{"compound": "3C-SiC", "space_group": "F-43m", "system": "+3.6% shear strain between [001] and [110]", "method": "B3LYP", "remark": "doubtful: it includes the strain energy of another functional's geometry", "E_strain [meV atom⁻¹]": 10.84}